r2SCAN gives SrMoN3 (P1, #1) (evaluated at temperature T = 600 K) a median free path (heat carriers) of 13 nm, a median speed (heat carriers) of 3.0 km/s and a median lifetime (heat carriers) of 4.3 ps.

r2SCAN gives CrSi2-type tantalum digermanide (evaluated at temperature T = 300 K) a median free path (heat carriers) of 43 nm, a median speed (heat carriers) of 2.8 km/s and a median lifetime (heat carriers) of 16 ps.

r2SCAN gives Na3Ca2TaO6 (Fddd, #70) (evaluated at temperature T = 600 K) a median free path (heat carriers) of 20 nm, a median speed (heat carriers) of 3.4 km/s and a median lifetime (heat carriers) of 5.0 ps.

r2SCAN+rVV10 gives CdI2-type hafnium ditelluride (evaluated at temperature T = 300 K) a median free path (heat carriers) of 51 nm, a median speed (heat carriers) of 1.6 km/s and a median lifetime (heat carriers) of 25 ps.